{"compound": "SnSeO", "space_group": "P31", "system": "+1% biaxial strain in the (0001) plane", "method": "DFT-PBEsol", "mh* (harmonic average over directions) [m_0]": 1.356, "strain energy [meV per atom]": 0.329, "mean in-plane stress (negative in compression) [GPa]": 0.319}
{"compound": "Ca₃SnO₅", "space_group": "I4/mcm, tetragonal", "method": "DFT (LDA)", "mh* (harmonic average over directions) [m_0]": 1.663}
{"compound": "In₂AlP₂As", "space_group": "P3m1, trigonal", "system": "ε_biax = -1.6% in the (0001) plane", "method": "DFT (r2SCAN)", "mh* (harmonic average over directions) [m_0]": 0.221, "strain energy [meV per atom]": 6.177, "mean in-plane stress (negative in compression) [GPa]": -2.533}
{"compound": "CdB2O4", "space_group": "I4/m", "system": "on the lattice of MgB2O4", "method": "PBEsol+D3(BJ)", "mh* (harmonic average over directions) [m_0]": 1.429}
{"compound": "Ta₄Os₂NiPdSn₄", "space_group": "I4̄, tetragonal", "system": "ε_biax = +1.5% in the (001) plane", "method": "DFT-PBEsol", "remark": "doubtful", "mh* (harmonic average over directions) [m_0]": 0.439}
{"compound": "HfW2Se8", "space_group": "P-3m1", "method": "r2SCAN+D3(BJ)", "mh* (harmonic average over directions) [m_0]": 0.561}
{"compound": "AuAlSe₂", "space_group": "R3̄m, rhombohedral", "method": "DFT (LDA)", "remark": "doubtful", "mh* (harmonic average over directions) [m_0]": 0.474}
{"compound": "MgIn₂Se₂Te₂", "space_group": "C2, monoclinic", "system": "ε_biax = -1.2% in the (001) plane", "method": "DFT-PBEsol", "mh* (harmonic average over directions) [m_0]": 0.204, "strain energy [meV per atom]": 1.840, "mean in-plane stress (negative in compression) [GPa]": -0.781}
{"compound": "Cd₆S₂Se₃Te", "space_group": "Pm, monoclinic", "method": "PBEsol+D3", "mh* (harmonic average over directions) [m_0]": 0.194}
{"compound": "C₂As₂F₁₂N₂Te₄", "space_group": "P2₁/c, monoclinic", "system": "pressurized to 1 GPa", "method": "r2SCAN+D3(BJ)", "remark": "doubtful", "mh* (harmonic average over directions) [m_0]": 3.312}
{"compound": "Li₂SnTe₃", "space_group": "Imm2, orthorhombic", "method": "DFT-PBEsol", "remark": "doubtful", "mh* (harmonic average over directions) [m_0]": 0.941}
{"compound": "ZnCN₂", "space_group": "P6₃/mmc, hexagonal", "method": "hybrid DFT (HSE06)", "remark": "doubtful", "mh* (harmonic average over directions) [m_0]": 0.897}
{"compound": "Sc₂ZnSnN₄", "space_group": "Pm, monoclinic", "method": "HSE12s", "remark": "doubtful", "mh* (harmonic average over directions) [m_0]": 1.639}
{"compound": "SrLa₂SnO₆", "space_group": "R3̄, rhombohedral", "system": "fixed CaLa₂SnO₆ cell", "method": "DFT-PBEsol", "mh* (harmonic average over directions) [m_0]": 1.082}
{"compound": "ScAgSe₂", "space_group": "P3̄m1, trigonal", "system": "(101̄0) biaxial strain, ε∥ = +2.25%, ε⊥ = 0", "method": "mBJ", "mh* (harmonic average over directions) [m_0]": 0.394}
{"compound": "ordered Cs₁.₅K₀.₅PdH₂", "space_group": "Amm2, orthorhombic", "method": "DFT (r2SCAN)", "remark": "doubtful", "mh* (harmonic average over directions) [m_0]": 2.822}